Simulation summary

GeTe in P4/m, (100) surface, 11.1 Å film; HSE06; VBM depth below vacuum: 4.71 eV